Computed values

Q: What does r2SCAN+rVV10 give for RbHgTe (space group Imm2, No. 44)?
A: The DOS at the Fermi level is 0.021 per eV per atom.

Q: What does r²SCAN give for Fe₂RuPt₈ (space group C2/m, No. 12)?
A: The DOS at the Fermi level is 0.79 per eV per atom.